First-principles data

Crystal & Case & Method & Remark & Result \\
\hline
SiH2(NHtBu)2 adsorbed on hydroxylated rutile SnO2(110), with 4.7 terminal OH and 4.7 bridging OH per nm² & molecularly adsorbed at 0.58 per nm² & r²SCAN+rVV10 & at best metastable, as a reacted form is lower in r2SCAN+rVV10 & adsorption-induced deformation energy of the surface 0.13 eV; molecular deformation energy on adsorption 0.11 eV; interaction energy between the deformed adsorbate and the deformed surface -1.16 eV; nonlocal correlation contribution to the adsorption energy (dispersion) -0.59 eV \\
single Ru adatom at a close-packed step of Nb(110) & - & transition-state theory on RPBE with PBEsol's prefactor & the same calculation in r2SCAN+rVV10 missed its lab check on barriers; the adatom is metastable, as it's lower once it enters or rearranges the surface; the slab's magnetism may be an artefact & terrace hopping rate per path at 25 °C 100000 s⁻¹; terrace hopping rate per path at 100 °C 2.8e+06 s⁻¹; terrace hopping rate per path at 250 °C 1.2e+08 s⁻¹; terrace hopping rate per path at 400 °C 1e+09 s⁻¹ \\
CH3CH2CH(ads) on Mo5Si3(110) with Si termination & - & rev-vdW-DF2 & this method missed its lab check & reaction energy of formation from gaseous CH4 and gaseous H2 1.72 eV \\
amorphous Ga-Zn oxide (Ga:Zn = 1:2) & Zn atom (bonded to 4 O; 3.72 Å from the defect) at an O vacancy with one H 2.8 Å away (charge -1; as H on metal; the missing O was bonded to 3 Ga; the metals nearest to the vacant site are Ga at 1.5 Å, Ga at 1.6 Å, Ga at 2.5 Å, Zn at 3.3 Å and Zn at 3.7 Å) & r2SCAN & such values missed their lab check; a learned potential made the glass; metals trap two of the electrons, and in HSE06 such forms are almost never as stable as charge +1 & nuclear quadrupole coupling constant C_Q of ⁶⁷Zn 20.8 MHz; η_Q 0.24 \\